DFT results

Task: estimate the r²SCAN result for a 2D sheet of ordered Sb₂Se₀.₅S₂.₅ (remark: doubtful: it includes the strain energy of another functional's geometry).
Answer: E_f -0.25 eV per atom

Q: What does GGA-PBE give for InGa₅N₆ (space group P31m) (remark: doubtful: it includes the strain energy of another functional's geometry)?
A: The E_f is -0.27 eV per atom.

Task: estimate the GGA-PBEsol result for TiTaCoAl₃ (space group Amm2).
Answer: E_f -0.31 eV per atom

Q: What does PET-MAD-S 1.6 (machine-learned potential) give for Pt2CdIn3Zn2 (space group I4mm)?
A: The E_f is -0.21 eV per atom.